* substitutional Rh at a site 4.1 Å below the Cu(111) surface: r2SCAN+rVV10 on rescaled rev-vdW-DF2 geometries (remark: the same calculation in rev-vdW-DF2 missed its lab check on pure metals) substitution energy E_sub (Rh on the Cu site, elemental solid reference states) -0.09 eV
* hexagonal GeO₂, nitrogen–aluminum defect pair (N_O–Al_Ge), charge 0, spin 1, about C1 symmetry, nucleus: Al with 3 O at 1.70 to 1.71 Å and 1 N at 1.97 Å, part of the defect, 1.97 Å from the atom with the most spin: r2SCAN on HSE06 geometries ²⁷Al quadrupolar coupling constant 16.5 MHz, net unpaired spin inside the atomic Voronoi polyhedron -0.007 electrons
* shorted metal-ferroelectric-metal structure of Pca2_1 Hf₀.₅Zr₀.₅O₂(001) with W(110) as top and bottom electrodes, 8 cation layers, ordered alloy, bcc W lattice-matched to the film, abrupt monodomain, P measured from cubic fluorite, top interface fully V-substituted in its outermost cation plane plus an extra 1/2 O per outermost cation, polarization directed away from the top interface: spin-polarized r2SCAN+rVV10 on geometries relaxed without spin (remark: the same calculation in HSE06 missed its lab check; sensitive to spin) Schottky barrier for electrons ΦBn (P away from the contact) 2.49 eV, φBn at the interface where P points from the film into the electrode 2.03 eV, hole barrier Φh at the interface with negative bound polarization charge 2.15 eV, hole Schottky barrier height with polarization pointing toward the interface 2.62 eV
* chlorinated α-Al₂O₃(0001) with surface densities of 5.1 nm⁻² terminal Cl and 5.1 nm⁻² bridging OH, reaction O-H* + Si2Cl6 → O-Si(SiCl3)Cl2* + HCl (first ligand exchange; SiCl3 = trichlorosilyl), lateral cell size 1.37 nm²: HSE06-D3(BJ)//r2SCAN+rVV10 (remark: r2SCAN+rVV10 missed its lab check on barriers) highest minimum-to-saddle barrier 2.94 eV, transition-state energy relative to the separated reactants 2.51 eV, reverse activation energy (largest rise from a minimum to a saddle point) 0.76 eV, overall kinetic barrier (largest E_later − E_earlier over all pairs of states, counting desorption) 2.94 eV
* SiCl4 adsorbed on Ru/Si-terminated CsCl-type RuSi(110) precovered with 6.2 CO per nm², lateral cell area: 0.97 nm²: optB88-vdW//rev-vdW-DF2 (remark: the same calculation in rev-vdW-DF2 missed its lab check on clean surfaces) E_ads (negative if bound) -0.62 eV, ΔE_ads relative to the clean surface (positive = weaker adsorption) -0.11 eV
* amorphous In-Zn oxide (In:Zn = 1:3), O atom (bonded to 1 In and 3 Zn at 1.95 to 2.25 Å), defect-free, quenched sample 7: LAK on r2SCAN geometries (remark: such values missed their lab check; a learned potential made the glass) C_Q(¹⁷O) -2.55 MHz
* InGaZnO₄ (amorphous), reaction In-O + HCl → In-Cl + H-O of one molecule with one In-O bond, attack at In in 5-fold O coordination, breaking a typical 2.2 Å bond to O, which has 2 Zn and 2 In nearest neighbors and bond angles of 103°, 104° and 105° with that bond: PBE0-D3(BJ) on r2SCAN+rVV10 geometries (remark: the same calculation in r2SCAN+rVV10 missed its lab check on reaction energies; a learned potential made the glass; other bonds change too; the search is unsure in glasses with a metal; the molecule falls apart with no barrier) energy of the product minus that of the free molecule plus the empty glass 0.81 eV
* clean TiN(100) surface, surface N atom (bonded to 5 Ti, and to Mg of the adsorbate; 0.1 Å above the adsorbate-free surface's top heavy atom) beside intact adsorbed MgCp2, adsorbed at an areal density of 0.86/nm²: PBEsol ΔSCF on r2SCAN+rVV10 geometries (remark: its lab check passed, but had no case like this; partly dissociated, with a bond stretched by over 18%) N 1s core-level binding energy (CLBE, Fermi-level reference, aligned to one measured peak) 397.33 eV, EB(N 1s) − EB(substrate N 1s) -0.10 eV
* beta-Si₃N₄ (#176), hafnium atom occupying a silicon lattice site (Hf_Si), charge state -2: PBEsol (partly with r2SCAN force constants) + T-matrix (remark: not checked against measurements; the defect's scattering is probably a little low; a charged defect's resonance can depend on the cell's size; this method makes the pure crystal's conductivity far too high) f_res,min from the phonon scattering phase shifts, sharp or broad resonance 2.9 THz
* C-type Y₂O₃, Pdᵢ migration, path: the lowest for long-range travel, charge +2: r2SCAN (remark: a change of spin could lower the barrier; the supercell may bias an open shell's anisotropy; not checked against measurements) biaxial strain sensitivity of the activation energy for migration, (001) plane, tension positive, signed minimum over orientations -74 meV/%, strain derivative of the migration barrier for biaxial strain in the (001) plane (tensile positive), maximum over orientations 10 meV/%, minimum strain derivative of the migration barrier over orientations, uniaxial stress along [110] (tensile strain positive) -79 meV/%, largest (most positive) strain coefficient of the migration energy among orientations, under uniaxial tension along [110] 52 meV/%
* substitutional S on the C site near the SiO₂/4H-SiC(112̄0) interface, 2.2 Å on the 4H-SiC side of interface 1: HSE06 (remark: one site in one model; one charge is only metastable; this method missed its lab check) (0/-1) charge transition level above the VBM of 4H-SiC 3.52 eV
* one F atom on a free-standing trigonal-prismatic (1H) WSe₂ monolayer with one missing Se in each face at the closest possible spacing: rev-vdW-DF2 on r2SCAN+rVV10 geometries (remark: barely checked against measurements) BE at the most stable site (vs. gas-phase atom, positive if bound) 4.10 eV, deepest-site binding energy relative to ½ F₂ (negative if favourable) -2.92 eV, ΔE_trap at the deepest site (relative to a pristine-sheet adatom, negative if trapped) -2.16 eV
* beta-Ga2O3 (C2/m), P on O's site, on the O site with 4 Ga neighbours at a mean 2.01 Å, net spin 0 μB at charge +5 and 1 μB at charge +4: HISS (remark: it has rearranged away from the named sites; the same atoms are lower as another defect; one charge is never the lowest (negative U); an unsure charge correction; this method missed its lab check) (5+/4+) charge transition level above the VBM 3.50 eV, (5+/4+) charge transition level below the CBM 1.89 eV
* second transition state in the aqueous cleavage of the Si-O bond of Si(CH3)2(OH)-OSi(OH)3 (a cluster model of a low-k organosilicate) by HF with HCl, 3 further explicit waters, etchant at 1 mol/L, its parts already together, associative path; at this point: Si-O breaks and 2 H transfers: ωB97M-V/SMD//B3LYP-D4 Wiberg bond index of the Si–O bond to the leaving group 0.35, intrinsic atomic orbital (IAO) charge on the Si center 1.72 e, q_IAO(leaving O) -0.93 e
* substitutional carbon (C_O) near the interface in an amorphous HfO₂-on-InGaZnO₄ stack, both layers amorphous, within non-crystalline InGaZnO₄, 3.1 Å from interface no. 1: HSE06 (remark: one site in one model; shallow levels aren't counted; includes a wider rearrangement of the stack) stable charge state across the a-InGaZnO₄ band gap 6 e
* HfZrO4 (Pc), La on Hf's site next to W on Hf's site, polar orthorhombic phase, Hf and Zr in alternate (001) planes, charge -1, spin 1, about C1 symmetry, nucleus: Hf with 7 O at 2.04 to 2.24 Å, 3.46 Å from the atom with the most spin: DD-PBE0 on HSE06 geometries net unpaired spin inside the atomic Voronoi polyhedron 0.003 electrons
* the reaction CH3CH2I* → C2H5* + I* on Ir(111) precovered with 4.8 I per nm², 1.03 nm² cell: harmonic transition-state theory on optB88-vdW//rev-vdW-DF2 (remark: the same calculation in rev-vdW-DF2 missed its lab check on clean surfaces' barriers; any barrier to entering the layer is left out; further bonds break past the saddle) log₁₀ of the reaction probability per gas-surface collision at 300 °C, without blocking by the layer -0.8
* Ru (#194), ordered alloy with S substituting for 1 of 16 Ru atoms, neutral Ru15S cell of symmetry Pm, in tension along [0001], other stresses relaxed: RPBE (remark: not checked against measurements; the cell distorts with no load, and only one orientation of that was followed; earlier instabilities weren't tested; the pure host has one before its peak) theoretical tensile strength, taken at the first true-stress peak 26.5 GPa, critical engineering strain εc at peak tensile stress 10 %, change in ideal tensile strength relative to the pure host -33.4 %
* SiO₂(101) (α-cristobalite, 4.9 single silanols/nm²), band of the Si-O stretch of O bonded to Hf and Si (mixed with the Hf-O stretch of O bonded to Hf and Si; one mode per cell) at the reacting site before the step Hf-O-H* + Hf(NMe2)4 → Hf-O-Hf(NMe2)3* + HNMe2 (earlier: HfCl4 binds at O-H and loses Cl as HCl, then H2O replaces the grafted group's Cl with OH, releasing HCl (three times)), A_cell = 1.6 nm²: r2SCAN+rVV10 (remark: not checked against measurements) out-of-plane IR intensity per cell 370 km/mol
* an Al vacancy near the interface of pseudomorphic Al0.25Ga0.75N on GaN(0001), 1.6 Å into the Al0.25Ga0.75N from interface 1, the Ga face, (0001), of GaN against Al0.25Ga0.75N, at a site bonded to 4 N: HSE06 (remark: one site in one model; the defect moves or rebonds away from this site; this method missed its lab check) effective correlation energy U_eff at charge state +3 0.93 eV
* a free-standing (0001) film of 6 cation layers cut from wurtzite (P63mc) ZnO, 2×2 cell, with 3 × (F⁻ added on the positive face and H⁺ added on the negative face) per 36 Å² cell: r2SCAN+rVV10 (remark: not checked against measurements) average bond length d_avg in cation layer 1 counted from the face on the positive side of the polarization 2.066 angstrom, average bond length d_avg in cation layer 2 counted from the face on the positive side of the polarization 1.974 angstrom, average bond length d_avg in cation layer 3 counted from the face on the positive side of the polarization 1.975 angstrom, average bond length d_avg in cation layer 4 counted from the face on the positive side of the polarization 1.975 angstrom, average bond length d_avg in cation layer 5 counted from the face on the positive side of the polarization 1.978 angstrom, average bond length d_avg in cation layer 6 counted from the face on the positive side of the polarization 1.970 angstrom
* the gas-phase ion-pair formation e⁻ + Cr(CO)4(NMe3) → Cr(CO)3(NMe3)⁻ + CO⁺ + e⁻: r2SCAN-D4//ωB97X-D3(BJ) (remark: not checked against measurements; the double hybrid and the other functionals disagree) reaction threshold energy from thermochemistry at 0 K 14.72 eV
* a 6-atom Zn cluster on monolayer 1T-PtSe2, unreacted with the surface: HSE06+D3(BJ)//r2SCAN+rVV10 (remark: the same calculation in r2SCAN+rVV10 missed its lab check; a larger cell may hold a lower, longer shape; the program warned about an electronic state; the flat form isn't level) ΔE(upright or heaped − flat-lying) 0.30 eV
* wurtzite GaN, hydrogen–tin defect pair (Hᵢ–Sn_Ga), minimum-energy configuration at every charge state: DD-r2SCAN (remark: the pair may not be bound; not checked against measurements) relaxation volume ΔV_rel of the +2 charge state, Fermi energy at the valence band edge 11.1 Å³, charge-state +2 relaxation volume, Fermi level pinned to the conduction band edge 23.1 Å³, strain derivative of the defect formation energy, dE_f/dε, for biaxial tension in the (001) plane, q = +2, EF at the VBM -266 meV/%, strain derivative of the defect formation energy for uniaxial stress along [100] (tensile strain positive), charge state +2, EF at the VBM, minimum over defect orientations -121 meV/%, max. dE_f/dε over orientations (uniaxial stress ∥ [100], tensile ε > 0, q = +2, EF = E_VBM) -69 meV/%
* Mg3CdTe4 (P-43m), O on Te's site, an ordered alloy: HSE06 (remark: a charge may not be stable) minimum stable charge state -2 e
* La on Ru's site in amorphous Ru70Ta30, mean over sites: PBEsol on r2SCAN geometries (remark: not checked against measurements; a learned potential made the glass; only 1 site gave a value; sites were chosen for an easy hop of the host's atom) Em (hop into adjacent Ru vacancy) 0.06 eV
* amorphous In-Ga-Zn-O (In:Ga:Zn = 5:1:6), Zn atom (bonded to 4 O; to 5 O without the defect; 2.57 Å from the defect) at an O vacancy (charge 0; the missing O was bonded to 2 In and 2 Zn; nearest metals In at 1.8 Å, In at 1.9 Å, Zn at 2.0 Å, Zn at 2.6 Å and Ga at 3.7 Å): r2SCAN (remark: not checked against measurements; a learned potential made the glass; with the core hole its sign may differ) initial-state chemical shift of the Zn 1s binding energy from its mean in the defect-free film 0.30 eV, Zn 1s binding energy shift in the initial-state approximation, relative to the same atom without the defect 0.27 eV
* overall reaction Pt(CH₃)₂(CO)₂(g) + HCHO(g) = Pt(s) + 3CO(g) + 2CH₄(g): rev-vdW-DF2 (remark: this method missed its lab check, putting depositions too far uphill) electronic reaction energy ΔEr -0.37 eV, reaction free energy ΔG(T = 200 °C, pi = 1 bar for each gas) -2.28 eV, reaction free energy ΔG(T = 300 °C, pi = 1 bar for each gas) -2.65 eV, reaction free energy ΔG(T = 400 °C, pi = 1 bar for each gas) -3.01 eV
* interstitial Pt in amorphous W₂C, initial guess: largest voids, structure relaxed, mean across sites: r2SCAN (remark: this method missed its lab check; a learned potential made the glass; an estimate, as the glass settled further at some sites; single hops understate the barrier to diffusion) solution energy at the transition state of the lowest-barrier hop (bulk Pt reference) 2.91 eV
* Ni(tmeda)Cl₂* + AlH₃* → Ni(tmeda)Cl* + AlH₃Cl* on NiAl(100) (Al-terminated), tmeda: tetramethylethylenediamine: harmonic transition-state theory on r2SCAN+rVV10//rev-vdW-DF2 (remark: the same calculation in rev-vdW-DF2 missed its lab check on barriers) log10 of the forward rate coefficient in s⁻¹ per surface site at 200 °C, for unit coverages of the reactants 6.6, log10 of the forward rate coefficient in s⁻¹ per surface site at 300 °C, for unit coverages of the reactants 7.8, log10 of the forward rate coefficient in s⁻¹ per surface site at 400 °C, for unit coverages of the reactants 8.6, log10 of the reverse rate constant in s⁻¹ at 300 °C, per site at unit coverages 6.5
* Ti₂CN (#141), bound B–vacancy pair, with the vacancy on the C site,, B uptake from B₂H₆ with H₂ evolution, at a site bordered by 6 Ti, counting the cost of creating the vacancy by moving one C to its elemental phase: r2SCAN (remark: not checked against measurements) heat of solution without zero-point correction 1.15 eV, solution energy E_sol including zero-point energy 0.84 eV
* atomic Si adsorbed on Si-terminated Mo3Si(110) precovered with 8.9 Si per nm², lateral cell area: 1.35 nm²: rev-vdW-DF2 (remark: this method missed its lab check on clean surfaces) reaction energy of formation from gaseous SiH₄ and gaseous H₂ -0.22 eV, ΔE_ads relative to the clean surface (positive = weaker adsorption) 0.36 eV